TbYCuInC [Pmm2], 2 + 2 superlattice / HSE / net magnetic moment μ: 1.26 μB/atom
Ni<sub>3</sub>Pd<sub>3</sub>Cd<sub>2</sub> [P-3m1, trigonal], superlattice with a 2 + 2 repeat / HSE03 (remark: doubtful: the run may have ended in a false, metastable or unconverged electronic or spin state) / net magnetic moment μ: 0.32 μB/atom
Fe<sub>2</sub>Co<sub>2</sub>Al<sub>3</sub>Si [P4mm, tetragonal], superlattice with a 2 + 2 repeat / GGA-PBEsol / net magnetic moment μ: 0.06 μB/atom
Ti<sub>3</sub>Pb [Pm-3n, cubic] / HSE / net magnetic moment μ: 0.93 μB/atom
Ca<sub>4</sub>Co<sub>3</sub>Ir<sub>3</sub>Pb<sub>2</sub> [R-3m, rhombohedral], superlattice with a 1 + 1 repeat / GGA-PBEsol / net magnetic moment μ: 0.27 μB/atom
LaFeO3 [Pm-3m] / HSE / net magnetic moment μ: 1.00 μB/atom [expt.: LaFeO3 (orthorhombic perovskite, Pnma): saturation moment per atom 0.0088 μB (single crystal, in a saturating field, weak ferromagnetic moment of canted antiferromagnet)]
Co6Al5Ge [Cmmm] / AM05 / net magnetic moment μ: 0.10 μB/atom
Ir<sub>2</sub>Co<sub>2</sub>SiGe [P4/nmm, tetragonal], superlattice with a 2 + 2 repeat / r²SCAN (remark: doubtful: the cells may be in different spin or electronic states, so their differences needn't come from the stated change) / net magnetic moment μ: 0.59 μB/atom
Ir<sub>3</sub>NiAu [P2/m, monoclinic], superlattice with a 1 + 1 repeat / r²SCAN (remark: doubtful: two programs disagree under PBEsol) / net magnetic moment μ: 0.25 μB/atom
FePtAuCu [I-4m2, tetragonal] / PBEsol+SOC / net magnetic moment μ: 0.88 μB/atom
CrMnAs2 [Pmn21] / HSE12 / net magnetic moment μ: 1.63 μB/atom
CsErS<sub>2</sub> [R-3m, rhombohedral] / DFT-LDA / net magnetic moment μ: 0.75 μB/atom